{"compound": "HfNbMn2", "space_group": "P4/mmm", "method": "DFT (r2SCAN)", "electronic density of states near the Fermi level (within about 0.2 eV) [states/eV per atom]": 0.598, "avg. Fermi velocity vF [10⁵ m/s]": 4.531, "near-EF spin polarization [%]": -53.18, "maximum site-projected spin moment [Bohr magnetons]": 0.600}
{"compound": "IrIn6", "space_group": "P4/mmm", "system": "-2% biaxial strain in the (001) plane", "method": "mBEEF", "electronic density of states near the Fermi level (within about 0.2 eV) [states/eV per atom]": 0.457}
{"compound": "MgCuGa", "space_group": "P-62m", "method": "r2SCAN+SOC", "electronic density of states near the Fermi level (within about 0.2 eV) [states/eV per atom]": 0.300}
{"compound": "Ti4SiCN2", "space_group": "Pmm2", "method": "HISS", "electronic density of states near the Fermi level (within about 0.2 eV) [states/eV per atom]": 0.248}
{"compound": "AuGeP2", "space_group": "I-42d", "system": "on the lattice of CuGeP2", "method": "DFT (r2SCAN)", "electronic density of states near the Fermi level (within about 0.2 eV) [states/eV per atom]": 0.457}
{"compound": "VReS3Te", "space_group": "P3m1", "system": "on the lattice of MoReS3Te", "method": "r2SCAN+D3(BJ)", "electronic density of states near the Fermi level (within about 0.2 eV) [states/eV per atom]": 0.520, "near-EF spin polarization [%]": -33.10, "maximum site-projected spin moment [Bohr magnetons]": 0.842}
{"compound": "AgAuSn", "space_group": "F-43m", "method": "DFT (r2SCAN)", "electronic density of states near the Fermi level (within about 0.2 eV) [states/eV per atom]": 0.361, "avg. Fermi velocity vF [10⁵ m/s]": 11.45, "orientationally averaged unscreened plasma frequency [eV]": 7.516, "bulk resistivity × MFP, directional mean [10⁻¹⁶ Ω m²]": 10.13}
{"compound": "BaAg2Si2", "space_group": "I4/mmm", "system": "-2% biaxial strain in the (110) plane", "method": "DFT (r2SCAN)", "electronic density of states near the Fermi level (within about 0.2 eV) [states/eV per atom]": 0.356, "energy difference ΔE with respect to the unstrained lattice [meV per atom]": 7.155, "direction-averaged in-plane stress σip (positive for tension) [GPa]": -2.700}
{"compound": "Co2PdSn4", "space_group": "R-3m", "system": "+2.25% biaxial strain in the (0001) plane", "method": "AM05", "electronic density of states near the Fermi level (within about 0.2 eV) [states/eV per atom]": 0.685}
{"compound": "MgTa2Sn", "space_group": "P4/mmm", "system": "on the lattice of MgZr2Sn", "method": "WC", "electronic density of states near the Fermi level (within about 0.2 eV) [states/eV per atom]": 0.513, "avg. Fermi velocity vF [10⁵ m/s]": 4.192}
{"compound": "Ca2Au3Si", "space_group": "R-3m", "method": "DFT (PBEsol)", "electronic density of states near the Fermi level (within about 0.2 eV) [states/eV per atom]": 0.373, "Hill shear modulus [GPa]": 37.71, "E_VRH [GPa]": 99.73, "single-crystal elastic constant C11 [GPa]": 147.2, "single-crystal elastic constant C12 [GPa]": 68.15, "single-crystal elastic constant C13 [GPa]": 65.02}
{"compound": "orthorhombic OsB2", "method": "DFT (LDA)", "electronic density of states near the Fermi level (within about 0.2 eV) [states/eV per atom]": 0.206}